Formula & Case & Theory & Remark & Result \\
\hline
zinc blende aluminium phosphide & platinum in an interstitial position (Pt$_{i}$), at the chemical-potential limit giving the lowest formation energy, Δμ(Pt) = -1.29 eV (elemental reference) & r²SCAN with HSE06 band edges & a lower state may be missing; the defect may not keep this charge in a larger cell; an unsure finite-size correction; not checked against measurements & formation energy in the +3 charge state with the Fermi level at the valence band maximum 2.25 eV \\
antimonselite (antimony(III) selenide) & antimony-site bismuth (Bi$_{Sb}$), 4c site, 6 Se neighbors, mean distance 2.95 Å, chemical potentials giving the lowest formation energy: Δμ(Bi) = -0.37 eV, Δμ(Sb) = 0 eV (elemental references) & r²SCAN+rVV10 with HSE06 band edges & the defect may not keep this charge in a larger cell; not checked against measurements & formation energy in the -1 charge state with the Fermi level at the valence band maximum 1.59 eV; formation energy in the -2 charge state with the Fermi level at the valence band maximum 3.17 eV \\